At the r2SCAN level, a slab model of the (10-10) surface of Al1 Ga2 Pd2 (approximately 11 Å thick, indexed in the ordered unit cell, with Zn on the outermost Ga sites) shows a density of states within about 0.2 eV of the Fermi energy of 0.401 states/eV per atom.

According to HSE06, the (010) surface of H1 La2 Li1 O3 (Immm, orthorhombic) (3.7-Å-thick slab) has an ionisation energy of 5.35 eV.

At the LDA level, a two-dimensional crystal of As2 S2 Se1 (P21/c, monoclinic) (2-layer stack) shows a CBM effective mass of 0.91 m_e.

According to vdW-DF3-opt1, neutral antisite tellurium on the gold sublattice in rhombohedral AuSn3Te4 (R3m) (32-atom cell, from the pure elements) (remark: doubtful: it includes the strain energy of another functional's geometry) has an E_f of 0.36 eV.

At the HSE06 level, Al2 Ga3 In1 P6 (C222, orthorhombic) shows a calculated largest gap near EF of 2.293 eV and a calculated gap between the highest occupied and lowest unoccupied levels of 2.293 eV.

According to r2SCAN, a substitutional In impurity at the Mg site (InMg) in Au2 Ca1 Mg2 (I4/mmm, tetragonal) (substitution level 1/10) has a length of lattice vector a of 4.250 angstrom, a lattice parameter c of 12.38 angstrom, a ⟨d⟩ from the doped site to its 8 NNs of 2.899 angstrom and a volume change per atom of 0.544 %.

According to r2SCAN, the (110) surface of Au1 Ga2 La1 Pt1 (P4/nmm, tetragonal) (4.4-Å-thick slab) has a density of states within about 0.2 eV of the Fermi energy of 0.478 states/eV per atom.

According to PBEsol, a substitutional I impurity at the Br site (IBr) (site 1 of 8) in Br4 Rb1 (P1, triclinic) (substitution level 1/24) has a calculated largest gap near EF of 1.755 eV and a calculated gap between the highest occupied and lowest unoccupied levels of 1.755 eV.

According to PET-OMat-S (machine-learned potential), the neutral B interstitial (B_i) in In1 Mg8 (I4/mmm, tetragonal) (supercell size: 27 atoms, chemical potential limit: Mg-rich) has an E_f of 1.16 eV.

At the r2SCAN level, the (100) surface of AlSb (P42/mnm) (7.5 Å film) shows an EA of 4.57 eV. Measurements on AlSb (cubic, F-43m) find an electron affinity of 3.6 eV.

According to evGW@r²SCAN, Al6 Cd4 O12 S1 (I-43m, cubic) has a calculated largest gap near EF of 5.567 eV and a calculated gap between the highest occupied and lowest unoccupied levels of 5.567 eV.

At the HISS level, the (010) surface of Al4 Ca2 Cu1 Pd1 (Amm2, orthorhombic) (4.2-Å-thick slab) shows a calculated electronic band gap of 0.00 eV.